Simulation summary

hydrogen interstitial defect in amorphous In-Ga-Zn oxide of metal composition In:Ga:Zn = 3:1:2, 168-atom sample no. 5 by r2SCAN + transition-state theory (remark: a learned potential made the glass; the activation energy is too high, to judge by measurements) => log D (base 10, D in cm²/s) for the +1 charge state at 100 °C -16.6, log D (base 10, D in cm²/s) for the +1 charge state at 200 °C -13.4, log D (base 10, D in cm²/s) for the +1 charge state at 300 °C -11.3, log D (base 10, D in cm²/s) for the +1 charge state at 400 °C -9.9
interstitial H in amorphous In-Zn oxide (In:Zn = 1:5), mean over samples by HSE06 (relaxed in HSE06) + transition-state theory with r2SCAN prefactors (remark: a learned potential made the glass; the activation energy is too high, to judge by measurements) => log10 of the defect diffusion coefficient in cm²/s at 100 °C, with the Fermi level at the CBM and trapping at charge -1 -16.7, log10 of the defect diffusion coefficient in cm²/s at 200 °C, with the Fermi level at the CBM and trapping at charge -1 -13.5, log10 of the defect diffusion coefficient in cm²/s at 300 °C, with the Fermi level at the CBM and trapping at charge -1 -11.4, log10 of the defect diffusion coefficient in cm²/s at 400 °C, with the Fermi level at the CBM and trapping at charge -1 -9.9
H at an interstitial site in low-density amorphous InGaZnO4, ρ = 4.75 g cm⁻³, mean over samples by HSE06 + transition-state theory with r2SCAN prefactors (remark: a learned potential made the glass; the activation energy is too high, to judge by measurements) => log D (base 10, D in cm²/s) for the +1 charge state at 100 °C -21.8, log D (base 10, D in cm²/s) for the +1 charge state at 200 °C -17.5, log D (base 10, D in cm²/s) for the +1 charge state at 300 °C -14.7, log D (base 10, D in cm²/s) for the +1 charge state at 400 °C -12.8
oxygen vacancy in amorphous In–Ga–Zn–O (In:Ga:Zn = 1:3:2), 168-atom sample no. 2 by DD-PBE0 + transition-state theory with r2SCAN prefactors (remark: a learned potential made the glass; not checked against measurements) => log D (base 10, D in cm²/s) for the +2 charge state at 100 °C -28.4, log D (base 10, D in cm²/s) for the +2 charge state at 200 °C -22.5, log D (base 10, D in cm²/s) for the +2 charge state at 300 °C -18.6, log D (base 10, D in cm²/s) for the +2 charge state at 400 °C -16.0
oxygen vacancy in amorphous In–Ga–Zn–O (In:Ga:Zn = 2:1:2), mean over samples by DD-PBE0 + transition-state theory with r2SCAN prefactors (remark: a learned potential made the glass; not checked against measurements) => log D (base 10, D in cm²/s) for the +2 charge state at 100 °C -20.8, log D (base 10, D in cm²/s) for the +2 charge state at 200 °C -16.8, log D (base 10, D in cm²/s) for the +2 charge state at 300 °C -14.1, log D (base 10, D in cm²/s) for the +2 charge state at 400 °C -12.3
oxygen vacancy in amorphous In–Ga–Zn–O (In:Ga:Zn = 2:3:1), 174-atom sample no. 6 by HISS + transition-state theory with r2SCAN prefactors (remark: a learned potential made the glass; not checked against measurements; the highest saddle's energy is only estimated; a lower path may be missing) => log10 of the defect diffusion coefficient in cm²/s at 100 °C, with the Fermi level at the CBM and trapping at charge 0 -29.6, log10 of the defect diffusion coefficient in cm²/s at 200 °C, with the Fermi level at the CBM and trapping at charge 0 -23.4, log10 of the defect diffusion coefficient in cm²/s at 300 °C, with the Fermi level at the CBM and trapping at charge 0 -19.3, log10 of the defect diffusion coefficient in cm²/s at 400 °C, with the Fermi level at the CBM and trapping at charge 0 -16.5
missing oxygen atom in amorphous In-Ga oxide with an In-to-Ga atomic ratio of 1:2, 180-atom sample no. 3 by HISS + transition-state theory with r2SCAN prefactors (remark: a learned potential made the glass; not checked against measurements; the highest saddle's energy is only estimated) => log D (base 10, D in cm²/s) for the +2 charge state at 100 °C -15.4, log D (base 10, D in cm²/s) for the +2 charge state at 200 °C -12.4, log D (base 10, D in cm²/s) for the +2 charge state at 300 °C -10.4, log D (base 10, D in cm²/s) for the +2 charge state at 400 °C -9.0
O-vacancy defect in amorphous Ga2O3, mean over samples by DD-PBE0 + transition-state theory with r2SCAN prefactors (remark: a learned potential made the glass; not checked against measurements) => log10 of the defect diffusion coefficient in cm²/s at 100 °C, with the Fermi level at the CBM and trapping at charge 0 -47.1, log10 of the defect diffusion coefficient in cm²/s at 200 °C, with the Fermi level at the CBM and trapping at charge 0 -37.3, log10 of the defect diffusion coefficient in cm²/s at 300 °C, with the Fermi level at the CBM and trapping at charge 0 -30.9, log10 of the defect diffusion coefficient in cm²/s at 400 °C, with the Fermi level at the CBM and trapping at charge 0 -26.4
hydrogen interstitial defect in amorphous In-Ga-Zn oxide of metal composition In:Ga:Zn = 5:1:6, 162-atom sample no. 5 by HSE06 (relaxed in HSE06) + transition-state theory with r2SCAN prefactors (remark: a learned potential made the glass; the activation energy is too high, to judge by measurements) => log D (base 10, D in cm²/s) for the +1 charge state at 100 °C -15.7, log D (base 10, D in cm²/s) for the +1 charge state at 200 °C -12.7, log D (base 10, D in cm²/s) for the +1 charge state at 300 °C -10.7, log D (base 10, D in cm²/s) for the +1 charge state at 400 °C -9.4
missing oxygen atom in amorphous In-Ga oxide with an In-to-Ga atomic ratio of 1:5, 180-atom sample no. 1 by DD-PBE0 + transition-state theory with r2SCAN prefactors (remark: a learned potential made the glass; not checked against measurements) => log D (base 10, D in cm²/s) for the +2 charge state at 100 °C -23.6, log D (base 10, D in cm²/s) for the +2 charge state at 200 °C -19.0, log D (base 10, D in cm²/s) for the +2 charge state at 300 °C -15.9, log D (base 10, D in cm²/s) for the +2 charge state at 400 °C -13.8
missing oxygen atom in amorphous In-Ga oxide with an In-to-Ga atomic ratio of 2:1, 180-atom sample no. 6 by HSE06 + transition-state theory with r2SCAN prefactors (remark: a learned potential made the glass; not checked against measurements; corrected for the glass's own relaxation) => log D (base 10, D in cm²/s) for the +2 charge state at 100 °C -22.6, log D (base 10, D in cm²/s) for the +2 charge state at 200 °C -18.1, log D (base 10, D in cm²/s) for the +2 charge state at 300 °C -15.2, log D (base 10, D in cm²/s) for the +2 charge state at 400 °C -13.1
H interstitial in an amorphous In-Zn mixed oxide (In:Zn = 1:2 by moles of metal), 156-atom sample no. 7 by HISS + transition-state theory with r2SCAN prefactors (remark: a learned potential made the glass; the activation energy is too high, to judge by measurements; a lower path may be missing) => log D (base 10, D in cm²/s) for the +1 charge state at 100 °C -18.6, log D (base 10, D in cm²/s) for the +1 charge state at 200 °C -14.8, log D (base 10, D in cm²/s) for the +1 charge state at 300 °C -12.3, log D (base 10, D in cm²/s) for the +1 charge state at 400 °C -10.5
missing oxygen atom in amorphous Ga-Zn oxide with an Ga-to-Zn atomic ratio of 1:1, 162-atom sample no. 5 by HSE06 + transition-state theory with r2SCAN prefactors (remark: a learned potential made the glass; not checked against measurements; a lower path may be missing) => log10 of the defect diffusion coefficient in cm²/s at 100 °C, with the Fermi level at the CBM and trapping at charge 0 -26.8, log10 of the defect diffusion coefficient in cm²/s at 200 °C, with the Fermi level at the CBM and trapping at charge 0 -21.3, log10 of the defect diffusion coefficient in cm²/s at 300 °C, with the Fermi level at the CBM and trapping at charge 0 -17.8, log10 of the defect diffusion coefficient in cm²/s at 400 °C, with the Fermi level at the CBM and trapping at charge 0 -15.3
oxygen vacancy in amorphous In–Ga–Zn–O (In:Ga:Zn = 10:1:1), 177-atom sample no. 4 by DD-PBE0 + transition-state theory with r2SCAN prefactors (remark: a learned potential made the glass; not checked against measurements; a lower path may be missing) => log D (base 10, D in cm²/s) for the +2 charge state at 100 °C -18.5, log D (base 10, D in cm²/s) for the +2 charge state at 200 °C -14.9, log D (base 10, D in cm²/s) for the +2 charge state at 300 °C -12.7, log D (base 10, D in cm²/s) for the +2 charge state at 400 °C -11.1
oxygen vacancy in amorphous In–Ga–Zn–O (In:Ga:Zn = 1:1:2), mean over samples by r2SCAN + transition-state theory (remark: a learned potential made the glass; not checked against measurements) => log D (base 10, D in cm²/s) for the +2 charge state at 100 °C -18.0, log D (base 10, D in cm²/s) for the +2 charge state at 200 °C -14.5, log D (base 10, D in cm²/s) for the +2 charge state at 300 °C -12.3, log D (base 10, D in cm²/s) for the +2 charge state at 400 °C -10.8
H interstitial in an amorphous In-Zn mixed oxide (In:Zn = 2:1 by moles of metal), 168-atom sample no. 2 by HSE06 (relaxed in HSE06) + transition-state theory with r2SCAN prefactors (remark: a learned potential made the glass; the activation energy is too high, to judge by measurements) => log D (base 10, D in cm²/s) for the +1 charge state at 100 °C -19.0, log D (base 10, D in cm²/s) for the +1 charge state at 200 °C -15.1, log D (base 10, D in cm²/s) for the +1 charge state at 300 °C -12.6, log D (base 10, D in cm²/s) for the +1 charge state at 400 °C -10.8